Simulation summary

Formula; Symmetry; Functional; Result
CaFe8In4V2O24; C2/m, #12; r²SCAN+U; "stabilisation energy of spiral magnetic order with respect to the lowest-energy collinear order 11.4 meV per magnetic atom; modulation period of the spiral spin structure 11 Å; deviation from collinearity of the nearest mutually rotated spins in the spin spiral 77 °; turn angle per unit length of the magnetic spiral 333 ° per nm"
LiMg8Mn2ScV3O15; Cm, #8; r²SCAN+U; "stabilisation energy of spiral magnetic order with respect to the lowest-energy collinear order 2.2 meV per magnetic atom; deviation from collinearity of the nearest mutually rotated spins in the spin spiral 82 °"
MnInF3; P2_13, #198; r²SCAN+U; "stabilisation energy of spiral magnetic order with respect to the lowest-energy collinear order 1.3 meV per magnetic atom; turn angle per unit length of the magnetic spiral 172 ° per nm; modulation period of the spiral spin structure 21 Å; deviation from collinearity of the nearest mutually rotated spins in the spin spiral 61 °"
TbMnO3; Pnma; r²SCAN; "stabilisation energy of spiral magnetic order with respect to the lowest-energy collinear order 0.0 meV per magnetic atom; turn angle per unit length of the magnetic spiral 0 ° per nm; deviation from collinearity of the nearest mutually rotated spins in the spin spiral 0.00 °; relative reduction in the energy cost of a spin twist due to competing magnetic couplings 85 %"
Fe6In7GaO21; P6_3/m, #176; r²SCAN+U; "stabilisation energy of spiral magnetic order with respect to the lowest-energy collinear order 4.3 meV per magnetic atom; turn angle per unit length of the magnetic spiral 272 ° per nm; modulation period of the spiral spin structure 13 Å; deviation from collinearity of the nearest mutually rotated spins in the spin spiral 87 °"
Mg2CoWO6; C2/m, #12; r²SCAN+U; "stabilisation energy of spiral magnetic order with respect to the lowest-energy collinear order 0.0 meV per magnetic atom; turn angle per unit length of the magnetic spiral 0 ° per nm; deviation from collinearity of the nearest mutually rotated spins in the spin spiral 0.00 °"
L10 MnPd; P4/mmm, #123; r²SCAN; "stabilisation energy of spiral magnetic order with respect to the lowest-energy collinear order 0.0 meV per magnetic atom; relative reduction in the energy cost of a spin twist due to competing magnetic couplings 5 %; deviation from collinearity of the nearest mutually rotated spins in the spin spiral 0.00 °; turn angle per unit length of the magnetic spiral 0 ° per nm"
CaMn2Au4; I4/mmm, #139; r²SCAN; "stabilisation energy of spiral magnetic order with respect to the lowest-energy collinear order 0.0 meV per magnetic atom; turn angle per unit length of the magnetic spiral 0 ° per nm; deviation from collinearity of the nearest mutually rotated spins in the spin spiral 0.00 °; relative reduction in the energy cost of a spin twist due to competing magnetic couplings 65 %"